Computed values

trigonal WSSe in P3m1, trigonal, +1.5% biaxial strain parallel to (0001) by GFN1-xTB (tight binding) (remark: doubtful: it relaxed to a cell whose proportions differ from the given one's by over 8%) => orientationally averaged effective hole mass (harmonic average) 0.707 m0, ΔE vs. the undeformed cell 5.438 meV per atom, average in-plane normal stress (+ tensile, − compressive) 3.185 GPa